First-principles data

With PBE, we obtain for Cd3ZnSe2Te2 [P3m1] (-3% uniaxial strain along [0001]) a mean transverse strain ε_trans of 0.981 %.
Calculations on tetragonal SrMnSbF [P4/nmm, no. 129] (+3% uniaxial strain along [001]) with PBEsol yield a mean transverse strain ε_trans of -0.934 %.
Calculations on tetragonal Mn₃Co₃Pt₂ [P4mm, no. 99] (+2.4% uniaxial strain along [110]) with PBE (remark: not the ground state) yield a mean transverse strain ε_trans of -0.763 %.
With PBE, we obtain for RuNiAl2 [P4mm] (+1.5% uniaxial strain along [001]) a mean transverse strain ε_trans of -0.426 %.
Calculations on trigonal ordered Cd₀.₅Zn₀.₅O [P3m1, no. 156] (+1% uniaxial strain along [0001]) with PBEsol yield a mean transverse strain ε_trans of -0.413 %.
With PBE, we obtain for trigonal Co₂Ni₂CuPd [P3m1, no. 156] (+1% uniaxial strain along [0001]) a mean transverse strain ε_trans of -0.216 %.
Calculations on tetragonal ordered Hf₀.₂Zr₀.₈N [I4/m, no. 87] (-1% uniaxial strain along [001]) with PBEsol yield a mean transverse strain ε_trans of 0.146 %.
Calculations on tetragonal niobium arsenide (NbAs) [I4₁md, no. 109] (+3.6% uniaxial strain along [001]) with PBEsol yield a mean transverse strain ε_trans of -0.987 %.
Calculations on rhombohedral FeCoSi₄ [R3̄m, no. 166] (-2.4% uniaxial strain along [1-100]) with PBEsol yield a mean transverse strain ε_trans of 0.956 %.
With PBEsol, we obtain for tetragonal HfSnGe₂O₈ [I4̄, no. 82] (+1.6% uniaxial strain along [001]) a mean transverse strain ε_trans of -0.357 %.
With r2SCAN, we obtain for rhombohedral ZrSiC₂ [R3m, no. 160] (+2.25% uniaxial strain along [0001]) a mean transverse strain ε_trans of -0.531 %.
With PBE, we obtain for trigonal AgCu₂Sb [P3m1, no. 156] (-0.75% uniaxial strain along [11-20]) a mean transverse strain ε_trans of 0.352 %.